Calculations on an N atom (in C2H7NSi; bonded to 2 C and Si; accepting an H bond from O) of the adsorbed product of the step O-SiH(NMe2)2* + H → O-SiH(NMe2)* + HNMe2 (earlier: SiH(NMe2)3 binds at O-H and loses NMe2 as HNMe2) on α-cristobalite SiO2(101) with 4.9 Q³ silanols/nm² (surface coverage 0.61 nm⁻²) with PBEsol ΔSCF on r2SCAN+rVV10 geometries (remark: not checked against measurements; the product may have lower forms) yield a core-level N 1s binding-energy shift (relative to N bonded to 2 C and Si in gaseous SiH(NMe2)3) of 1.03 eV.
With r2SCAN ΔSCF on r2SCAN+rVV10 geometries, we obtain for an N atom (bonded to 3 H, and to Hf of the surface; donating an H bond to O) of intact adsorbed NH3 on hydroxyl-covered monoclinic HfO2(-111) with OH densities of 2.3 nm⁻² (terminal) and 2.3 nm⁻² (bridging) (surface coverage 0.76 nm⁻²) (remark: not checked against measurements) a core-level N 1s binding-energy shift (relative to N bonded to 3 H in gaseous NH3) of -0.45 eV, an initial-state part of the N 1s shift (relative to N bonded to 3 H in gaseous NH3) of 1.49 eV and a final-state (screening) part of the N 1s shift (relative to N bonded to 3 H in gaseous NH3) of -1.94 eV.
With PBEsol ΔSCF on r2SCAN geometries, we obtain for an Al-for-Si substitution paired with a C-for-N substitution in β-Si3N4 (charge 0, on the N site with 3 Si at 1.73 Å, atom: N with 2 Si at 1.66 to 1.68 Å and 1 Al at 1.82 Å, 1.8 Å from the defect) (remark: such values missed their lab check) a core-level N 1s binding-energy shift (relative to the same site in the perfect crystal) of -0.94 eV and a core-level N 1s binding-energy shift (relative to the mean over N's sites in the perfect crystal) of -0.84 eV.
Calculations on an N atom (in C6H18N3Ti; bonded to 2 C and Ti, and to Ru of the surface) of the adsorbed product of the step Ti(NMe2)4 → Ti(NMe2)3* + NMe2* on O-precovered Ru(0001) (0.25 ML, hcp sites, 2×2) (surface coverage 0.99 nm⁻²) with RPBE ΔSCF on r2SCAN+rVV10 geometries (remark: not checked against measurements; the product may have lower forms) yield a core-level N 1s binding-energy shift (relative to N bonded to 2 C and Ti in gaseous Ti(NMe2)4, after adding the adsorbate-free surface's work function) of 0.43 eV.